Calculated properties

Q: What does GGA-PBEsol give for SiSnGe2O8 [No. 65]?
A: The hole mass (harmonic mean over directions) is 1.379 m_e, the shear modulus (Hill average) is 130.2 GPa, the Young's modulus (Hill average) is 328.5 GPa, the Poisson's ratio (Hill average) is 0.261 and the longitudinal speed of sound in a polycrystal is 8.189 km/s.

Task: estimate the rev-vdW-DF2 result for SnGe2Se2Te [No. 156] (remark: doubtful).
Answer: hole mass (harmonic mean over directions) 0.171 m_e

Q: What does r2SCAN+rVV10 give for TiMgGeO5 [No. 38] (+2.4% biaxial strain in the (010) plane, other dimensions held) (remark: doubtful)?
A: The hole mass (harmonic mean over directions) is 2.342 m_e.

Task: estimate the r²SCAN result for Sc3LuLa4O12 [No. 2] (+1% uniaxial strain along [001]) (remark: doubtful).
Answer: hole mass (harmonic mean over directions) 1.159 m_e

Q: What does GGA-PBE give for Pb2ZrTiO6 [Pmm2] (remark: doubtful)?
A: The hole mass (harmonic mean over directions) is 0.542 m_e.

Q: What does PBE+D3(BJ) give for zinc-blende AlP [F-43m]?
A: The hole mass (harmonic mean over directions) is 0.352 m_e.

Q: What does PW91 give for HfSiC2 [P3m1] (remark: doubtful)?
A: The hole mass (harmonic mean over directions) is 1.146 m_e.

Q: What does r2SCAN+D3(BJ) give for In2Sc5YN8 [No. 160]?
A: The hole mass (harmonic mean over directions) is 0.441 m_e.

Task: estimate the DFT-LDA result for AlGaN2 [No. 156].
Answer: hole mass (harmonic mean over directions) 0.667 m_e

Task: estimate the mBJ result for GaInAl2O6 [No. 164].
Answer: hole mass (harmonic mean over directions) 1.703 m_e

Q: What does r²SCAN give for AlZnScO4 [No. 160] (-3.6% biaxial strain in the (0001) plane, other dimensions held) (remark: doubtful)?
A: The hole mass (harmonic mean over directions) is 1.811 m_e.

Task: estimate the GGA-PBE result for Al3ScO6 [No. 8].
Answer: hole mass (harmonic mean over directions) 2.485 m_e

Q: What does GGA-PBEsol give for SnC [P63mc]?
A: The hole mass (harmonic mean over directions) is 0.221 m_e.

Task: estimate the PBEsol+U result for Mg4MnO5 [R-3m] (remark: doubtful).
Answer: hole mass (harmonic mean over directions) 3.443 m_e

Q: What does DFT-LDA give for Zr2N2S [No. 194] (+1.5% uniaxial strain along [1-100])?
A: The hole mass (harmonic mean over directions) is 0.454 m_e, the energy relative to the unstrained cell is 1.938 meV/atom and the uniaxial stress, positive in tension is 2.958 GPa.

Task: estimate the GGA-PBEsol result for AuInNa6S4 [No. 148] (remark: doubtful).
Answer: hole mass (harmonic mean over directions) 1.024 m_e

Q: What does GLLB-SC give for a two-dimensional structure of Bi2Sb4Se6Te3 (-2.4% biaxial strain in its plane)?
A: The hole mass (harmonic mean over directions) is 0.650 m_e.

Task: estimate the AM05 result for Ca2AuN [Fm-3m] (at 7.5 GPa) (remark: doubtful: the gap is so narrow that the bands may be inverted).
Answer: hole mass (harmonic mean over directions) 0.222 m_e

Q: What does DFT-LDA give for bixbyite-type Al2O3?
A: The hole mass (harmonic mean over directions) is 2.914 m_e.

Q: What does GGA-PBE give for spinel Ga2MgO4 (-1% biaxial strain in the (001) plane) (remark: doubtful)?
A: The hole mass (harmonic mean over directions) is 1.507 m_e.

Task: estimate the r²SCAN result for TiZrBiKO6 [No. 8].
Answer: hole mass (harmonic mean over directions) 1.013 m_e

Task: estimate the GLLB-SC result for α-BeCl2 (+2% biaxial strain in the (100) plane).
Answer: hole mass (harmonic mean over directions) 3.084 m_e

Task: estimate the GGA-PBE result for SnNa4S4 [No. 114].
Answer: hole mass (harmonic mean over directions) 1.076 m_e

Task: estimate the GGA-PBE result for SnSi2O6 [No. 5] (at 9 GPa).
Answer: hole mass (harmonic mean over directions) 2.658 m_e